HfTi2TaS2Te5Se (Pm); HSE12s (remark: doubtful: it includes the strain energy of another functional's geometry); energy of mixing ΔE_mix (reference states: Hf3TaS2Te5Se and Ti3TaS2Te5Se, both in space group Pm): -9.468 meV per atom